First-principles data

Crystal; Space group; System; Method; Density of states within about 0.4 eV of the Fermi level [states/eV per atom]
ScZrGa4; F-43m; -; r2SCAN; 0.383
CaAu10Cu2; P-1; neutral Au-on-Cu antisite, 26-atom cell; HSEsol; 0.225
CaPd2P2; P2/m; Zr replacing Ca (Zr_Ca), 1 in 6; PBEsol; 0.421
YC2; C2/m; -; TM; 0.135